{"compound": "lithium copper gallium oxide (LiCuGa2O4)", "space_group": "P-6m2", "method": "PBEsol", "cell volume per atom [Å³/atom]": 10.8}
{"compound": "BaSrCa2P2O", "space_group": "I4mm", "method": "MACE-MPA-0 (machine-learned potential)", "lowest zone-centre optic mode frequency (negative when imaginary) [1/cm]": 75.88}
{"compound": "Co-Ni-Ag compound Co2Ni3Ag", "space_group": "P4/mmm", "system": "-0.75% biaxial strain parallel to (001)", "method": "PBEsol", "remark": "without LO-TO splitting", "highest Γ-point phonon frequency [1/cm]": 281}
{"compound": "silver lead selenide (Ag2Pb2Se3)", "space_group": "C2/m", "method": "r2SCAN+SOC", "heat of formation [eV atom⁻¹]": -0.34}